Compound; Space group; System; Functional; Remark; Result
diamond cubic Si; Fd-3m; As on Si's site next to Zn on Si's site, charge +1, spin 1, about C3v symmetry, nucleus: Si with 4 Si at 2.36 to 2.37 Å, 5.94 Å from the atom with the most spin, mean of 6 alike; PBEsol on HSE06 geometries; "the ground state is unsure; probably depends on the cell's size; the isotropic part lacks core polarization"; "isotropic hyperfine interaction with the ²⁹Si nucleus -3.40 MHz; b(²⁹Si) (A∥ = a + 2b) -1.74 MHz"
amorphous indium gallium zinc oxide with an atomic ratio of In:Ga:Zn = 2:1:1; -; "O atom (bonded to 2 In and 1 Zn; 3.05 Å from the defect) at interstitial H (charge +1; as a hydroxyl; nearest metals Zn at 2.6 Å, In at 2.6 Å, In at 2.6 Å, Zn at 3.0 Å and Ga at 3.0 Å)"; r²SCAN; "not checked against measurements; a learned potential made the glass; without the cell's charged background, about 0.2 eV higher per unit of positive charge; with the core hole its sign may differ"; "initial-state O 1s binding energy relative to the average for oxygen in the defect-free film -0.01 eV; O 1s binding energy shift without final-state effects, relative to the same atom in the absence of the defect 0.23 eV"
reaction Ti(NH3)Cp2* → TiCp2* + NH3* on N/Ti-terminated TiN(100); -; -; r2SCAN+rVV10//rev-vdW-DF2; "the same calculation in rev-vdW-DF2 missed its lab check; the barrier may be far too high, as the path may not begin at the reactant's lowest pose"; ETS − EIS, with the adsorbed reactant as initial state 0.73 eV
SiH4 adsorbed on bare anatase TiO2(001); -; coverage 0.78 per nm², reacted: split into SiH3 (on O) and H (on Ti), 1 Si-H bond opened; HSE06-D3//r2SCAN+rVV10; "not checked against measurements; the real surface's reconstruction is left out; other products may be lower"; adsorption energy with surface reaction, referenced to the gas-phase molecule (exothermic negative) -1.70 eV
the reaction Mo(NH2)F5* + H* → Mo(NH2)F4* + HF* on Mo/N-terminated β-Mo2N(001); -; -; harmonic transition-state theory on optB88-vdW//rev-vdW-DF2; the same calculation in rev-vdW-DF2 missed its lab check on barriers; "log10 of the site-normalized forward rate constant in s⁻¹ at unit coverages, 200 °C 0.0; log10 of the site-normalized forward rate constant in s⁻¹ at unit coverages, 300 °C 2.1; log10 of the site-normalized forward rate constant in s⁻¹ at unit coverages, 400 °C 3.6; log10 of the site-normalized backward rate constant in s⁻¹ at unit coverages, 300 °C -3.1"
amorphous indium gallium zinc oxide with an atomic ratio of In:Ga:Zn = 4:2:3; -; "O atom (bonded to 4 In; 3.06 Å from the defect) at an O vacancy holding two H (charge +2; as one H on metal and a hydroxyl; the missing O was bonded to 3 In; nearest metals In at 2.1 Å, In at 2.5 Å, Zn at 2.8 Å, In at 2.9 Å and Zn at 3.4 Å)"; HSE06 on r2SCAN geometries; "such values missed their lab check; a learned potential made the glass"; C_Q(¹⁷O) 2.24 MHz
gaseous ZrHF; -; name: fluorohydridozirconium; ωB97M-V//ωB97X-D3(BJ); the singlet is spin-contaminated, so the true gap is probably about twice this; singlet–triplet electronic energy gap (ES − ET) 0.13 eV
Zn on B's site beside a vacancy of N in free-standing monolayer h-BN; -; -; r2SCAN+rVV10; such values missed their lab check; "ε(0/-) − Ev 4.23 eV; vacuum-aligned ε(0/-1) -1.82 eV"